First-principles data

Calculations on Hf4Bi2AsP (space group P-3m1) with r2SCAN meta-GGA yield a bulk modulus of 116 GPa.
Calculations on Na₄Br₃Cl (space group Pm3̄m, No. 221) with r²SCAN+rVV10 yield a field gradient Vzz (Br) of -0.26 ×10²¹ V/m², a field gradient's asymmetry (Br) of 0.00, a quadrupole coupling size (Br) of 1.91 MHz, a highest NQR line (Br) of 0.953 MHz and a field gradient Vzz (Cl) of 0.00 ×10²¹ V/m².
With r2SCAN meta-GGA, we obtain for La3Rh2B2N3 (space group I4/mmm) an absorption of a small sphere in water (400 to 700 nm) of 14 μm²/μm³ and an absorption of a small sphere in water (700 to 1350 nm) of 9.6 μm²/μm³.
With r2SCAN meta-GGA, we obtain for osmium sesquisilicide (Os₂Si₃) (space group Pbcn, No. 60) a mean Bader charge (Os) of -1.37 e and a mean Bader charge (Si) of 0.91 e.
With r2SCAN meta-GGA, we obtain for V₄C₃ (space group R3̄m, No. 166) a resistivity times mean free path along worst axis of 24.2 ×10⁻¹⁶ Ω m².
Calculations on Zr6IrN (space group P-1) with r2SCAN meta-GGA yield a volume of 19.4 Å³/atom.
Calculations on Bi2S2ICl (space group Pmm2) with r²SCAN+rVV10 yield a quadrupole coupling size (Cl) of 16.6 MHz and a highest NQR line (Cl) of 8.50 MHz.
Calculations on SmZn₅ (space group P6/mmm, No. 191) with r2SCAN meta-GGA yield an interband ε2 (0.5 eV) of 45, an interband ε2 (0.75 eV) of 24, an interband ε2 (1 eV) of 23, an interband ε2 (1.25 eV) of 25, an interband ε2 (1.5 eV) of 22 and an interband ε2 (2 eV) of 24.
With r²SCAN+rVV10, we obtain for Y₆Ir₂AuTe₃ (space group C2/m, No. 12) a mean interband ε2 from 800 to 2500 nm of 18.
Calculations on BiCrGeO5 (space group P-1) with r²SCAN+U yield a bulk over shear modulus of 1.82, a longitudinal sound speed of 5.34 km/s, a transverse sound speed of 3.01 km/s, a mean sound speed of 3.35 km/s, a Debye temperature of 434 K and a minimum lattice thermal conductivity of 1.2 W/(m K).
Calculations on Hf2Ta2AlC3 (space group P63/mmc) with r2SCAN meta-GGA yield a permittivity at 633 nm (ε1) of 3.7 and a permittivity at 633 nm (ε2) of 24.
With r2SCAN meta-GGA, we obtain for Zr2Ti2GeSi (space group P4mm) a mean interband ε2 from 800 to 2500 nm of 27.